| crystal | space group | system | method | result |
|---|---|---|---|---|
| ScZnAlO4 | #160 | -3% biaxial strain in the (0001) plane, other dimensions held | PET-MAD-S 1.6 (machine-learned potential) | total energy per atom referenced to zero strain 27.19 meV/atom; average in-plane stress (tensile positive) -14.56 GPa |
| rock-salt RbF | Fm-3m | -2% biaxial strain in the (110) plane | PET-MAD-S 1.6 (machine-learned potential) | total energy per atom referenced to zero strain 3.115 meV/atom; average in-plane stress (tensile positive) -1.096 GPa |
| TaWMo | #42 | +3% uniaxial strain along [100] | EAM (force field) | total energy per atom referenced to zero strain 11.47 meV/atom; longitudinal stress in uniaxial tension (+) or compression (−) 7.235 GPa |
| Fe2Co3Ag3 | #99 | +2.4% uniaxial strain along [100], other dimensions held | SevenNet-0 (machine-learned potential) | total energy per atom referenced to zero strain 3.206 meV/atom; longitudinal stress in uniaxial tension (+) or compression (−) 2.965 GPa |
| WMoIrPt | #25 | +2% uniaxial strain along [001], other dimensions held | MACE-MPA-0 (machine-learned potential) | total energy per atom referenced to zero strain 10.07 meV/atom; longitudinal stress in uniaxial tension (+) or compression (−) 10.27 GPa |
| Co3Ag | #47 | -3% biaxial strain in the (001) plane | PET-OMat-S (machine-learned potential) | total energy per atom referenced to zero strain 15.60 meV/atom; average in-plane stress (tensile positive) -6.404 GPa |
| HfSnS2Se2 | Pm | +0.8% biaxial strain in the (100) plane | PBE+D3(BJ) | total energy per atom referenced to zero strain 1.145 meV/atom; average in-plane stress (tensile positive) 0.981 GPa |
| Al2NP | #160 | -1.5% biaxial strain in the (0001) plane | optB86b-vdW | total energy per atom referenced to zero strain 4.855 meV/atom; average in-plane stress (tensile positive) -3.250 GPa |